Computed values

Calculations on LaSF [P4/nmm] with r2SCAN yield a magnetic moment of 0.00 Bohr magnetons per atom.
Calculations on orthorhombic ZnNaAs [#62] with r2SCAN+rVV10 yield a magnetic moment of 0.00 Bohr magnetons per atom.
Calculations on orthorhombic CuAc₂CsTeSe₃ [#63] with r2SCAN yield a magnetic moment of 0.00 Bohr magnetons per atom.
With rev-vdW-DF2, we obtain for orthorhombic RhMgKF₆ [#62] a magnetic moment of 0.00 Bohr magnetons per atom.
With optB86b-vdW, we obtain for monoclinic NbS₂Br₂ [#12] a magnetic moment of 0.00 Bohr magnetons per atom.
Calculations on rhombohedral PtPdTe₃ [#166] with vdW-DF-cx yield a magnetic moment of 0.00 Bohr magnetons per atom.
Calculations on PbVO4 [P-3] with r2SCAN yield a magnetic moment of 0.00 Bohr magnetons per atom.
Calculations on rhombohedral Ga₂O₃ (gallium oxide) [#160] with r2SCAN+rVV10 yield a magnetic moment of 0.00 Bohr magnetons per atom.